Calculated properties

According to r2SCAN+rVV10, ClGaS [Pca2_1, no. 29] has a magnetic moment of 0.0 μB per atom.
At the r2SCAN level, AgCs2NbSe4 [Fddd, no. 70] shows a magnetic moment of 0.0 μB per atom.
According to r2SCAN+rVV10, walstromite (BaCa2O9Si3) has a magnetic moment of 0.0 μB per atom.
According to r2SCAN+U, YBiCr2O8 [F222] has a magnetic moment of 0.2 μB per atom.